DFT results

Formula, Symmetry, Case, Functional, Remark, Result
InAlMo2O8, P-3m1, +0.5% biaxial strain in the (0001) plane, r²SCAN, -, ΔE vs. the undeformed cell 0.449 meV per atom; half-trace of the in-plane stress tensor (compression negative) 0.888 GPa
HgSc2Se2Te2, C2, +1.5% biaxial strain in the (001) plane, LDA, -, ΔE vs. the undeformed cell 1.868 meV per atom; half-trace of the in-plane stress tensor (compression negative) 0.662 GPa
Ga2S2Te, I41md, -1.5% uniaxial strain along [100], PET-OMAD-S (machine-learned potential), -, ΔE vs. the undeformed cell 1.161 meV per atom; uniaxial stress σ (positive in tension) -1.016 GPa
chalcopyrite CdSnAs2, -, -1% biaxial strain in the (100) plane, GGA-PBEsol, -, ΔE vs. the undeformed cell 1.196 meV per atom; half-trace of the in-plane stress tensor (compression negative) -0.691 GPa
tetragonal KN3, I4/mcm, -1% uniaxial strain along [100], r²SCAN, -, ΔE vs. the undeformed cell 0.214 meV per atom; uniaxial stress σ (positive in tension) -0.420 GPa
InAuNiSn, P3m1, "+1.5% biaxial strain in the (11-20) plane, other dimensions held", GGA-PBEsol, doubtful, ΔE vs. the undeformed cell 6.436 meV per atom
orthorhombic perovskite BiInO3, Pna21, "+2.4% biaxial strain in the (001) plane, other dimensions held", r²SCAN, -, ΔE vs. the undeformed cell 13.86 meV per atom; half-trace of the in-plane stress tensor (compression negative) 6.156 GPa
TeS2, C2, +6.75% shear strain between [001] and [010], r2SCAN+D3(BJ), doubtful: it relaxed to a cell whose proportions differ from the given one's by over 8%, ΔE vs. the undeformed cell 8.828 meV per atom; shear component of the stress tensor 1.525 GPa